crystal & space group & method & ΔE to next VB (same spin) [eV] \\
\hline
Ca$_{2}$AlMoO$_{5}$ & Cc & r2SCAN+U & 0.39 \\
AcPdTeO$_{6}$ & P$\bar{3}$1c & r2SCAN meta-GGA & 0.00 \\